Calculated properties

| Formula | Symmetry | Theory | Calculated band gap with spin-orbit coupling [eV] |
|---|---|---|---|
| CrPd9Au2 | P4/mmm, no. 123 | DFT-r2SCAN | 0.00 |
| Li3Ce2PaS6 | C2/m, no. 12 | DFT-r2SCAN | 0.00 |